DFT results

[strained cells' stresses (r2SCAN)] Ag2 Cd1 Ge1 Te4 (No. 7): longitudinal modulus, as AMSET was given it = 61 GPa
[strained cells' stresses (r2SCAN+rVV10)] molybdenum ditelluride (MoTe2) (No. 166), temperature: 600, bands: hse06, carriers: electrons, doping: 19: longitudinal modulus, as AMSET was given it = 68 GPa
[strained cells' stresses (r2SCAN)] YBiO4 (P2/c): longitudinal modulus, as AMSET was given it = 187 GPa
[strained cells' stresses (r2SCAN)] Al1 Po6 Y3 (No. 36), temperature: 900, bands: hse06, carriers: holes, doping: 19: longitudinal modulus, as AMSET was given it = 62 GPa
[strained cells' stresses (r2SCAN)] Cu2 Hg1 Te4 Ti1 (No. 111), temperature: 600, bands: hse06, carriers: holes, doping: 19: longitudinal modulus, as AMSET was given it = 50 GPa
[strained cells' stresses (r2SCAN+rVV10)] As3 In5 Se3 (No. 25): longitudinal modulus, as AMSET was given it = 62 GPa
[strained cells' stresses (r2SCAN+rVV10)] As1 In3 Se6 (No. 2): longitudinal modulus, as AMSET was given it = 41 GPa
[strained cells' stresses (r2SCAN)] Cd1 Cu2 S3 Si1 Te1 (No. 8): longitudinal modulus, as AMSET was given it = 109 GPa